* SiO2/Si0.5Ge0.5(001) strained to Si, Si dangling bond (backed by two Si and one Ge, a centre of the Pb family) near the interface, 0.9 Å into the Si0.5Ge0.5 from interface 1, total charge -1, reaction: Si-H + H in a bond of the channel → bare Si + H2: HISS + transition-state theory with a kT/h prefactor (remark: one path at one site in one model; the bonds that change differ from those named; the same calculation in HSE06 missed its lab check) log10 of the zero-point-corrected forward rate per second (at 125 °C) 0.2, log10 of the zero-point-corrected forward rate per second (at 400 °C) 5.6
* Si dangling bond (two Si and one O back bonds) near the interface of Al-doped HfO2/SiO2/Si(001), 0.4 Å into the Si from interface 4, the lower (001) face of Si against SiO2, total charge 0, reaction: Si• + H2 → Si-H + H: LC-ωPBE + transition-state theory with a kT/h prefactor (remark: one path at one site in one model; the released atom ends up bonded, not free; an end point may not be fully relaxed; the path dips below its start; the reactants have a lower arrangement; the same calculation in HSE06 missed its lab check) log10 of the zero-point-corrected forward rate per second (at 125 °C) 5.6, log10 of the zero-point-corrected forward rate per second (at 400 °C) 8.8